Calculated properties

- YZrTiNi<sub>9</sub> intermetallic (R3m, #160): HSE06 volume 13.0 Å³ per atom
- SrAgCu intermetallic (I-4m2, #119), substitutional palladium impurity at the copper site, 1 out of 10: r2SCAN lattice constant a 4.341 Å, lattice constant c 15.77 Å, mean distance from the doped site to its 3 nearest neighbours 2.611 Å, change in volume per atom 0.420 %
- ZrTiGe (I4/mmm), W substituting for Ti, 1 in 10: r2SCAN lattice constant a 3.812 Å, lattice constant c 14.90 Å, mean distance from the doped site to its 8 nearest neighbours 2.683 Å, change in volume per atom -0.265 %
- rock-salt MgSe, substitutional tellurium impurity at the magnesium site, 1 out of 27: HSE06 calculated widest gap near the Fermi level 1.393 eV, calculated gap between filled and empty levels 1.393 eV [lab value: undoped MgSe (zinc blende, F-43m): band gap 4.05 eV (300 K)]